Simulation summary

Within PBEsol, cubic AgAu3GeSb3 (Pm-3m, cubic) (remark: doubtful: the cell and its end members may not have kept one structure) is found to have a mixing enthalpy with respect to Pm-3m Au4GeSb3 and Pm-3m Ag4GeSb3 of 1.970 meV/atom.
Within vdW-DF-C09, tetragonal Ag2Au2GeSb3 (P4/mmm, tetragonal) (remark: doubtful: it includes the strain energy of another functional's geometry) is found to have a mixing enthalpy with respect to Pm-3m Au4GeSb3 and Pm-3m Ag4GeSb3 of 1.402 meV/atom.
Within PET-OMat-S (machine-learned potential), Ag3AuGeSb3 (P4/mmm) (remark: doubtful: the cell and its end members may not have kept one structure) is found to have a mixing enthalpy with respect to Pm-3m Au4GeSb3 and Pm-3m Ag4GeSb3 of 5.554 meV/atom.